1. vanadium monoboride (VB) (Pnma, No. 62): DFT (PBEsol) formation enthalpy -0.90 eV/atom; vs experiment: VB (Cmcm): formation enthalpy = -138.49 kJ/mol (298 K)
2. Nb₄VCrC₂N₄ (Cm, No. 8): r2SCAN meta-GGA formation enthalpy -0.79 eV/atom
3. Cu4SiGeTe6 (Cm): DFT-LDA (remark: doubtful: it includes the strain energy of another functional's geometry) formation enthalpy -0.04 eV/atom
4. MgCu₂Sn (P4/mmm, No. 123): DFT-LDA formation enthalpy -0.03 eV/atom
5. In₃P₂Sb (P3m1, No. 156): r2SCAN meta-GGA formation enthalpy -0.28 eV/atom
6. PtAg₅ (P6̄2m, No. 189): PET-OMat-S (machine-learned potential) formation enthalpy -0.01 eV/atom
7. sodium bismuth disulfide (NaBiS₂) (R3̄m, No. 166): WC formation enthalpy -0.55 eV/atom
8. CaRu2Ge2 (I4/mmm): optB88-vdW formation enthalpy -0.43 eV/atom
9. Zr₂IrNi₃ (R3̄m, No. 166): HSE06 hybrid DFT formation enthalpy -0.51 eV/atom
10. ZrMo₂N₃ (P6̄m2, No. 187): r2SCAN+SOC formation enthalpy -0.75 eV/atom
11. Nb₃Zn₂In (P4/mmm, No. 123): HSE06 hybrid DFT formation enthalpy -0.09 eV/atom
12. Li₂TlBiO₄ (I4̄2m, No. 121): r2SCAN+D4 formation enthalpy -1.40 eV/atom